- NaSn2As2 [R-3m], +2.4% uniaxial strain along [1-100], other dimensions held: PET-OMAD-S (machine-learned potential) energy relative to the unstrained structure 3.390 meV per atom, uniaxial stress (tension positive) 1.702 GPa
- InAlO3 [R3c]: LDA (VWN) calculated bandgap 2.20 eV
- Ge3Si2 [R3m], +1.5% biaxial strain parallel to (100): GGA-PBEsol volume 22.3 Å3/atom
- ThO2 (thorium oxide) [P42/mnm]: SevenNet-l3i5 (machine-learned potential) energy difference ΔE with respect to the fluorite structure 181.8 meV per atom
- TaWMoP3 (tantalum tungsten molybdenum phosphide) [P3m1]: GGA-PBE density of states within about 0.2 eV of the Fermi energy 0.456 states/eV per atom
- Al2NP [R3m]: PBE+D3 (remark: doubtful: the k-mesh, or the interpolation on it, may be too coarse) K_0 113 GPa
- MnCoPd3Fe3 intermetallic [P-4m2]: DFT-LDA density of states within about 0.2 eV of the Fermi energy 0.880 states/eV per atom, degree of spin polarisation around E_F -49.86 %, highest spin magnetic moment among all atomic sites 3.447 μB
- TaSiC2 [Pm], uniaxially strained by -2.25% along [001]: revPBE calculated bandgap 0.00 eV
- Sc [P6/mmm]: GGA-PBEsol K_0 56 GPa [experimental value: Sc (P63/mmc): bulk modulus 57 GPa (293 K, adiabatic)]
- TiS2 (titanium sulfide) [P-3m1]: DFT-LDA density of states within about 0.2 eV of the Fermi energy 0.205 states/eV per atom, average v_F 3.550 10⁵ m/s
- CdHgS2 [P3m1], +1.5% biaxial strain in the (0001) plane: GGA-PBE lowest ω_opt(Γ) (< 0 if imaginary) 33.53 1/cm
- Sr2HfZrN4 (strontium hafnium zirconium nitride) [C2/m]: GGA-PBEsol volume 14.1 Å3/atom
- Ba2CuWO6 (barium copper tungsten oxide) [Fm-3m], +2.4% [110]/[001] shear strain: GGA-PBEsol degree of spin polarisation around E_F -86.37 %, tangential stress 1.942 GPa
- TaRuSi [Ima2], +2% biaxial strain in the (001) plane: SevenNet-0 (machine-learned potential) volume 15.0 Å3/atom
- Ti2TaVSi4 [Pmm2], +1.5% biaxial strain in the (001) plane: SevenNet-0 (machine-learned potential) (remark: doubtful: it relaxed to a cell whose proportions differ from the given one's by over 8%) energy relative to the unstrained structure 3.899 meV per atom, avg. in-plane stress (+ = tension) 2.676 GPa
- GaAlNP [P3m1]: DFT-LDA (remark: doubtful: it includes the strain energy of another functional's geometry) formation enthalpy -0.57 eV per atom
- WPbO4 (tungsten lead oxide) [Pnna]: GGA-PBEsol theoretical density 8.979 g cm⁻³, mean distance to the closest neighbouring atom 1.921 Å, a-axis length 5.648 Å, unit-cell edge length b 11.77 Å, lattice constant c 5.066 Å, mean bond length between the Pb site and its 4 nearest neighbours 2.382 Å [experimental value: WPbO4 (scheelite, I41/a): density 8.3 g/cm³ (single crystal)]
- MgZnPI, free-standing 2D crystal, uniaxial strain of +3% in the sheet plane, transverse to the shortest primitive vector: TPSS (remark: doubtful) valence band maximum below the vacuum level 3.01 eV
- TiZr5N6 (titanium zirconium nitride) [P-6m2]: SCAN density of states within about 0.4 eV of the Fermi energy 0.283 states/eV per atom
- SnSiC2 [P3m1], uniaxially strained by -2% along [0001]: PET-MAD-S 1.6+D3(BJ) (machine-learned potential) energy relative to the unstrained structure 6.789 meV per atom, uniaxial stress (tension positive) -8.425 GPa
- SnGe3 (tin germanide) [P63mc], uniaxially strained by -3% along [0001]: r²SCAN volume 25.3 Å3/atom
- LaPb2TaO6 (lanthanum lead tantalum oxide) [C2/m], -2.4% biaxial strain parallel to (001): r²SCAN electron band mass 0.39 m0
- Zn2SeS [P3m1]: DFT-LDA hole effective mass m_h* harmonically averaged over directions 0.304 m0
- Mg2CdZnTe4 (magnesium cadmium zinc telluride) [P3m1], P3m1 ordering, 40% unlike pairs: GGA-PBEsol a-axis length 4.488 Å, lattice constant c 14.79 Å, theoretical density 4.744 g cm⁻³, mean distance to the closest neighbouring atom 2.733 Å
- ZrSn3S8 (zirconium tin sulfide) [Pm], in the unit cell of TiSn3S8: DFT-LDA calculated bandgap 0.00 eV
- HfZrTi2O8 (hafnium zirconium titanium oxide) [C222]: r²SCAN (remark: doubtful: it includes the strain energy of another functional's geometry) formation enthalpy -3.57 eV per atom
- C3Si [P-4m2], -1% biaxial strain parallel to (001): PET-OMAD-S (machine-learned potential) energy relative to the unstrained structure 2.904 meV per atom, avg. in-plane stress (+ = tension) -6.004 GPa
- HfPtS4 [P2/m], -3.6% biaxial strain in the (100) plane: rev-vdW-DF2 volume 19.5 Å3/atom
- CoNiSi2 (cobalt nickel silicide) [P4/mmm]: GGA-PBE density of states within about 0.2 eV of the Fermi energy 0.532 states/eV per atom, average v_F 4.096 10⁵ m/s
- BaMgFeH6 (barium magnesium iron hydride) [F-43m]: GGA-PBEsol volume 10.5 Å3/atom
- Co2PdNi intermetallic [R-3m], -1% biaxial strain parallel to (0001): GGA-PBEsol a-axis length 2.529 Å, lattice constant c 49.68 Å, theoretical density 10.25 g cm⁻³, mean distance to the closest neighbouring atom 2.458 Å, minimum first-shell coordination distance d_min of Pd 2.529 Å, distance from palladium to the furthest atom in its first coordination sphere 2.829 Å
- ScGa2AlO6 (scandium gallium aluminum oxide) [Cm]: MACE-MPA-0 (machine-learned potential) volume 11.1 Å3/atom